crystal  symmetry  functional  interband part of Im ε(ω) at a photon energy of 0.5 eV  interband part of Im ε(ω) at a photon energy of 0.75 eV  interband part of Im ε(ω) at a photon energy of 1 eV  interband part of Im ε(ω) at a photon energy of 1.25 eV  interband part of Im ε(ω) at a photon energy of 1.5 eV  interband part of Im ε(ω) at a photon energy of 2 eV
In<sub>2</sub>Ag<sub>4</sub>Sr<sub>3</sub>  C2/m  r2SCAN  79  50  34  24  20  15